With r²SCAN, we obtain for the (301) surface of Ta4Rh5 in I4/mmm (ending in Ta over Ta2Rh5) a tensile surface stress averaged over directions of 3.8 N/m. Calculations on the (001) foordite SnNb2O6 surface (O termination above O and O) with r²SCAN yield a tensile surface stress averaged over directions of 0.0 N/m. With r²SCAN, we obtain for the (20-21) NiAs-type NiBi surface (a half-occupied layer of Ni termination above Bi) a tensile surface stress averaged over directions of 1.1 N/m. Calculations on the (10-10) Co2Ni7 surface in P-31m, #162 (a half-occupied layer of Ni termination above CoNi2) with r²SCAN yield a tensile surface stress averaged over directions of 2.0 N/m. With r2SCAN+rVV10, we obtain for the (110) C12H8Cl2CoN4S2 surface in P-1, #2 (a half-occupied layer of H termination above H) a tensile surface stress averaged over directions of 0.0 N/m. Calculations on the (102) MgHg2CdSe4 surface in I-42m, #121 (MgHg2CdSe4 termination above MgHg2CdSe4) with r2SCAN+rVV10 yield a tensile surface stress averaged over directions of 0.3 N/m. With r2SCAN+rVV10, we obtain for the (210) NaCl-type CaSe surface (CaSe termination above CaSe) a tensile surface stress averaged over directions of 0.5 N/m. With r²SCAN, we obtain for the (001) LaCrS3 surface in Pnma, #62 (S termination above La) a tensile surface stress averaged over directions of 0.2 N/m. With r²SCAN, we obtain for the (0001) Fe5Si surface in P-3m1, #164 (a half-occupied layer of Si termination above Fe) a tensile surface stress averaged over directions of 1.4 N/m. Calculations on the (100) SrAg surface in Pnma, #62 (Sr termination above Ag) with r²SCAN yield a tensile surface stress averaged over directions of 0.6 N/m. Calculations on the (11-20) NiAs-type CoS surface in P63/mmc, #194 (CoS termination above CoS) with r²SCAN yield a tensile surface stress averaged over directions of 0.7 N/m. Calculations on the (001) surface of Co2Si in Pnma (ending in Co over Si) with r²SCAN yield a tensile surface stress averaged over directions of 3.0 N/m.